SevenNet-0 (machine-learned potential) run on CsNaBeF4 (space group P63) finished: lowest optical phonon at the zone centre (negative if imaginary) = 43.84 cm⁻¹
PBEsol run on BiSbTe₃, two-dimensional (2D) nanosheet, biaxial in-plane strain ε = +0.5% finished: lowest optical phonon at the zone centre (negative if imaginary) = 42.11 cm⁻¹
PET-OMAD-S (machine-learned potential) run on B2 ScRu (space group Pm-3m), +2% biaxial strain in the (111) plane finished: lowest optical phonon at the zone centre (negative if imaginary) = 202.4 cm⁻¹
PET-MAD-S 1.6 (machine-learned potential) run on α-Ta₂C (space group P-3m1, #164) finished: lowest optical phonon at the zone centre (negative if imaginary) = 109.5 cm⁻¹
PET-MAD-S 1.6 (machine-learned potential) run on In5P2As3 (space group Imm2) finished: lowest optical phonon at the zone centre (negative if imaginary) = 45.27 cm⁻¹
SevenNet-0 (machine-learned potential) run on FeBr2, sheet finished: lowest optical phonon at the zone centre (negative if imaginary) = 72.73 cm⁻¹
PBE run on CsAgO (space group I4/mmm, #139), (001)-plane biaxial strain: -1% finished: lowest optical phonon at the zone centre (negative if imaginary) = 33.99 cm⁻¹
MACE-MPA-0+D3(BJ) (machine-learned potential) run on LuAl₃O₆ (space group R3, #146) finished: lowest optical phonon at the zone centre (negative if imaginary) = 160.7 cm⁻¹
PBEsol run on wurtzite CdTe finished: lowest optical phonon at the zone centre (negative if imaginary) = 26.14 cm⁻¹
PBEsol run on Y₂PF₃ (space group Cmmm, #65), at 4 gigapascals (remark: doubtful: two programs disagree under PBEsol) finished: lowest optical phonon at the zone centre (negative if imaginary) = -82.50 cm⁻¹
PBEsol run on NiCu2 (space group Fm-3m), on the lattice of NiPt2 finished: lowest optical phonon at the zone centre (negative if imaginary) = 125.7 cm⁻¹
r2SCAN run on Si₃Ge₂Sn (space group P3m1, #156), (0001)-plane biaxial strain: +0.5% finished: lowest optical phonon at the zone centre (negative if imaginary) = 59.77 cm⁻¹
PBE run on Sr₃In (space group Fm-3m, #225) finished: lowest optical phonon at the zone centre (negative if imaginary) = 52.55 cm⁻¹
PET-OMat-S+D3(BJ) (machine-learned potential) run on WSSe, two-dimensional (2D) nanosheet, biaxial in-plane strain ε = +2% finished: lowest optical phonon at the zone centre (negative if imaginary) = 196.1 cm⁻¹
PBEsol run on ordered ZnS₀.₅Se₀.₅ (space group P-4m2, #115), -2.4% (001) biaxial strain, out-of-plane dimension fixed finished: lowest optical phonon at the zone centre (negative if imaginary) = 71.61 cm⁻¹, mean electronic relative permittivity = 6.663
PBEsol run on SrIn2As2 (space group P63/mmc), -1.2% uniaxial strain along [11-20] finished: lowest optical phonon at the zone centre (negative if imaginary) = 31.10 cm⁻¹
r2SCAN run on ordered Ge₀.₅Sn₀.₅SSe, two-dimensional (2D) nanosheet finished: lowest optical phonon at the zone centre (negative if imaginary) = 83.11 cm⁻¹
SevenNet-l3i5 (machine-learned potential) run on hexagonal close-packed Li, (11-20)-plane biaxial strain: +2.4% finished: lowest optical phonon at the zone centre (negative if imaginary) = 75.64 cm⁻¹
SevenNet-0 (machine-learned potential) run on Pb₂YBiO₆ (space group P4/mmm, #123) finished: lowest optical phonon at the zone centre (negative if imaginary) = -158.7 cm⁻¹
PET-OMAD-S (machine-learned potential) run on ZrSiC2 (space group P3m1) finished: lowest optical phonon at the zone centre (negative if imaginary) = 49.38 cm⁻¹
GFN1-xTB (tight binding) run on SC16 GaAs (space group Pa-3), at 4 GPa finished: lowest optical phonon at the zone centre (negative if imaginary) = 56.98 cm⁻¹
revPBE run on cubic Li₃Bi (space group Fm-3m, #225) finished: lowest optical phonon at the zone centre (negative if imaginary) = 149.2 cm⁻¹
PBEsol run on NaAlSi (space group P4/nmm, #129), (001)-plane biaxial strain: +1.5% finished: lowest optical phonon at the zone centre (negative if imaginary) = 106.4 cm⁻¹
PET-OMAD-S (machine-learned potential) run on BAl₂P₂As (space group Imm2, #44) finished: lowest optical phonon at the zone centre (negative if imaginary) = 132.8 cm⁻¹
PET-OMat-S (machine-learned potential) run on Mn6OsPtN2 (space group P4/mmm) finished: lowest optical phonon at the zone centre (negative if imaginary) = 74.30 cm⁻¹
GFN1-xTB (tight binding) run on ordered Si₀.₅Sn₀.₅ (space group P3m1, #156) finished: lowest optical phonon at the zone centre (negative if imaginary) = 27.69 cm⁻¹
PET-OMat-S (machine-learned potential) run on Y₂MoN₂O₂ (space group P-6m2, #187) finished: lowest optical phonon at the zone centre (negative if imaginary) = -84.64 cm⁻¹
rev-vdW-DF2 run on 1T-TiS₂ (remark: doubtful) finished: lowest optical phonon at the zone centre (negative if imaginary) = 165.6 cm⁻¹
PBEsol+D3(BJ) run on SnS₂, two-dimensional (2D) nanosheet, biaxial in-plane strain ε = +4.5% finished: lowest optical phonon at the zone centre (negative if imaginary) = 192.9 cm⁻¹
SevenNet-l3i5 (machine-learned potential) run on La₂YLuO₆ (space group Pm, #6) finished: lowest optical phonon at the zone centre (negative if imaginary) = 71.84 cm⁻¹
PBE+D3(BJ) run on AgInCl₄ (space group C2/m, #12), (100)-plane biaxial strain: -0.75% finished: lowest optical phonon at the zone centre (negative if imaginary) = 35.13 cm⁻¹, mean electronic relative permittivity = 3.618, long-wavelength refractive index (mean over directions) = 1.902
PET-MAD-S 1.6 (machine-learned potential) run on Mg₅HgS₃Te₃ (space group P3m1, #156) finished: lowest optical phonon at the zone centre (negative if imaginary) = 22.27 cm⁻¹